Computed values

DFT (PBEsol) predicts that aluminum arsenate in I-4 (uniaxial [001] strain of -1%) has a min. optical phonon freq. at Γ (imag. as negative) of 136.1 cm⁻¹, a mean electronic dielectric constant ε_∞ of 2.443, a zero-frequency electronic refractive index (directional average) of 1.563 and an optical birefringence (extraordinary minus ordinary) of 0.006. In the lab, unstrained AlAsO4 (trigonal, P3121) shows a refractive index of 1.596 (at 589.6 nm).

PBE+D3(BJ) gives ZrSSe in P3m1 (uniaxial [11-20] strain of +1.2%) a min. optical phonon freq. at Γ (imag. as negative) of 114.4 cm⁻¹.

DFT (PBEsol) gives hcp iron a min. optical phonon freq. at Γ (imag. as negative) of 248.7 cm⁻¹.

PBE+D3(BJ) predicts that GaIn3Se3S in P3m1 has a min. optical phonon freq. at Γ (imag. as negative) of 19.51 cm⁻¹.

PET-OMat-S (machine-learned potential) predicts that Zn2SeTe in P3m1 (+1.5% (11-20) biaxial strain, out-of-plane dimension fixed) has a min. optical phonon freq. at Γ (imag. as negative) of 44.68 cm⁻¹.

RPBE predicts that a 2D sheet of Pb3CaI8 has a min. optical phonon freq. at Γ (imag. as negative) of 24.97 cm⁻¹.

DFT (PBE) predicts that thortveitite-type yttrium disilicate (ε = +1.5% along [010], all other strain components zero) has a min. optical phonon freq. at Γ (imag. as negative) of 110.5 cm⁻¹.

PBE+D3(BJ) predicts that InGaSSe in P-6m2 (-3% uniaxial strain along [1-100]) has a min. optical phonon freq. at Γ (imag. as negative) of 17.60 cm⁻¹.

PBE+D3(BJ) gives Zn2N in R-3m a min. optical phonon freq. at Γ (imag. as negative) of 136.2 cm⁻¹.

DFT (LDA) gives CuAu-ordered silver indium selenide (under biaxial strain of -1.5% in the (110) plane) a min. optical phonon freq. at Γ (imag. as negative) of 29.11 cm⁻¹.

MACE-MPA-0 (machine-learned potential) gives ZnCaO2 in Cmmm a min. optical phonon freq. at Γ (imag. as negative) of 66.98 cm⁻¹.

PBE+D3(BJ) gives In4Se3S in P3m1 a min. optical phonon freq. at Γ (imag. as negative) of 18.25 cm⁻¹.

MACE-MPA-0 (machine-learned potential) gives Y2SiWO8 in I-4 a min. optical phonon freq. at Γ (imag. as negative) of -31.95 cm⁻¹.

SevenNet-l3i5 (machine-learned potential) predicts that AlScSe3 in P63/mmc has a min. optical phonon freq. at Γ (imag. as negative) of -110.9 cm⁻¹.

GFN1-xTB (tight binding) gives Al6P5As in C222 a min. optical phonon freq. at Γ (imag. as negative) of 93.85 cm⁻¹.

DFT (PBEsol) predicts that ZnK4P2 in R-3m (under biaxial strain of +4.5% in the (0001) plane) has a min. optical phonon freq. at Γ (imag. as negative) of 44.05 cm⁻¹.

MACE-MPA-0 (machine-learned potential) predicts that AlCsSTe in Pmm2 has a min. optical phonon freq. at Γ (imag. as negative) of 26.37 cm⁻¹.

PET-MAD-S 1.6 (machine-learned potential) predicts that Ga5SbN4As2 in P3m1 has a min. optical phonon freq. at Γ (imag. as negative) of 23.82 cm⁻¹.

DFT (PBEsol) predicts that copper(I) chloride in I41/amd has a min. optical phonon freq. at Γ (imag. as negative) of -73.16 cm⁻¹.

PBE+D3(BJ) predicts that WMoSe4 in P-6m2 (+1.5% biaxial strain in the (0001) plane, other dimensions held) has a min. optical phonon freq. at Γ (imag. as negative) of 26.15 cm⁻¹.

MACE-MPA-0 (machine-learned potential) gives MnFe2PtNi8 in Pmmm a min. optical phonon freq. at Γ (imag. as negative) of 93.14 cm⁻¹.

r2SCAN+D3(BJ) predicts that rutile TiO2 in P42/mnm (+1% biaxial strain in the (001) plane, other dimensions held) has a min. optical phonon freq. at Γ (imag. as negative) of 29.85 cm⁻¹, a mean electronic dielectric constant ε_∞ of 6.983, a zero-frequency electronic refractive index (directional average) of 2.643 and an optical birefringence (extraordinary minus ordinary) of 0.250. When unstrained TiO2 (rutile, P42/mnm) is measured, the electronic permittivity is 7.37 (weighted mean over directions), the refractive index is 2.616 (at 589 nm, lower of two principal indices) and the size of the birefringence is 0.287 (visible).

PET-MAD-S 1.6 (machine-learned potential) predicts that Sr2TlAsI2 in P-6m2 (+2.25% biaxial strain in the (0001) plane, other dimensions held) has a min. optical phonon freq. at Γ (imag. as negative) of 30.35 cm⁻¹.

PBE+D3(BJ) gives Zn2PBr in R3m a min. optical phonon freq. at Γ (imag. as negative) of 48.06 cm⁻¹.

PET-MAD-S 1.6 (machine-learned potential) gives TaHf2CN2 in Pm a min. optical phonon freq. at Γ (imag. as negative) of 93.76 cm⁻¹.

MACE-MPA-0 (machine-learned potential) predicts that MoSiAs in P4/nmm (keeping the NbSiAs lattice) has a min. optical phonon freq. at Γ (imag. as negative) of 104.2 cm⁻¹.

DFT (PBE) predicts that cotunnite-type calcium hydride (-2.4% (010) biaxial strain, out-of-plane dimension fixed) has a min. optical phonon freq. at Γ (imag. as negative) of 126.0 cm⁻¹, a mean electronic dielectric constant ε_∞ of 4.524 and a zero-frequency electronic refractive index (directional average) of 2.127.

DFT (PBEsol) predicts that Hf2PbBa3O9 in P4/mmm has a min. optical phonon freq. at Γ (imag. as negative) of 61.27 cm⁻¹.

MACE-MPA-0+D3(BJ) (machine-learned potential) gives LaAlTe3 in P3m1 a min. optical phonon freq. at Γ (imag. as negative) of 31.31 cm⁻¹.

PET-MAD-S 1.6 (machine-learned potential) gives MoZnSr2O6 in Fm-3m a min. optical phonon freq. at Γ (imag. as negative) of -134.7 cm⁻¹.

SevenNet-0 (machine-learned potential) predicts that Pd2Si in Pnma has a min. optical phonon freq. at Γ (imag. as negative) of 47.69 cm⁻¹.

DFT (r2SCAN) gives WMo2 in P-3m1 (+3% uniaxial strain along [0001]) a min. optical phonon freq. at Γ (imag. as negative) of 187.0 cm⁻¹.